Calculated properties

Compound; System; Theory; Remark; Harmonic wavenumber (intensity-weighted mean) [cm-1]
α-cristobalite SiO2(101) with 4.9 single silanols per nm²; "band of the bend of OH bonded to Si (mixed with the motion of the slab's own bonds; Si-O stretch of OH bonded to Si; 2 modes per cell) at the reacting site before the step O-H* + Ru(EtCp)(dmpd) → O-Ru(EtCp)* + Hdmpd (dmpd = 2,4-dimethylpentadienyl), 1.6 nm² cell"; rev-vdW-DF2; such values missed their lab check in r2SCAN+rVV10; 976
Si(100)-(2×1), with one OH and one H on each dimer, and every OH on the same side of the row; "band of the rock of CH3 bonded to N (mixed with the rock of CH3 bonded to C; the higher in wavenumber of 2 such; 3 modes per cell) at the reacting site after the step O-H* + Hf(NEtMe)4 → O-Hf(NEtMe)3* + HNEtMe, 1.2 nm² cell"; r2SCAN+rVV10; the product may have lower forms; 1246